First-principles data

formula; symmetry; case; functional; remark; result
Pd₆Y₂B; R3̄m; -; mBEEF; -; density of states within about 0.2 eV of the Fermi energy 0.389 states/eV per atom
Sn₄PbMgSe₆; P2/m; point defect Va_Se[0] (site 2 of 4), 24-atom supercell, elemental reference states; SevenNet-0 (machine-learned potential); -; E_f 1.5 eV
Al₇P₂As₅; Cm; point defect Va_As[0] (site 3 of 5), 42-atom supercell, elemental reference states; HSE06; doubtful: it includes the strain energy of another functional's geometry; E_f 4.5 eV
K2NiF4-type TiSr₂O₄; -; point defect Te_Ti, 1/5 substitution; r2SCAN; -; "lattice parameter along the a axis 3.955 Å; cell length c 12.64 Å; average of the 6 shortest interatomic distances from the doping site 2.117 Å; ΔV/V (per-atom volumes) 3.883 %"